First-principles data

Calculations on hexagonal PbSi2C3 (P6_3mc) (+3% (11-20) biaxial strain, out-of-plane dimension fixed) with PBEsol (remark: doubtful: the gap is so narrow that the bands may be inverted) yield an electron effective mass of 0.61 mₑ.